Simulation summary

amorphous InGaZnO4 (cooled at 270 K/ps), In atom (neighbours O at 2.10, 2.14, 2.19 and 2.40 Å; nearest metal Ga at 2.94 Å; 3.43 Å from the defect) with the most spin in its sphere at an O vacancy holding one H (charge 0; as H on metal; the missing O was bonded to 2 In and 1 Zn; nearest metals In at 2.0 Å, Zn at 2.1 Å, In at 2.6 Å, Ga at 3.2 Å and Ga at 3.3 Å) | HSE06 on r²SCAN geometries (remark: a learned potential made the glass; it may ionize in a larger cell; this form is never the stable one in HSE06) | site-projected s spin magnetisation (PAW sphere) 0.236 electrons | p contribution to the atom's net spin in its projector augmented-wave (PAW) sphere 0.067 electrons | spin-up minus spin-down d occupation in the atom's PAW sphere 0.005 electrons